Computed values

Q: What does r2SCAN+rVV10 give for a-HfYAlTiOx (Hf:Y:Al:Ti = 48:35:11:6) (remark: a learned potential made the glass)?
A: The average Z*(Al) is 2.96 e, the average Z*(Hf) is 4.90 e, the average Z*(O) is -2.44 e, the average Z*(Ti) is 4.38 e and the average Z*(Y) is 3.86 e.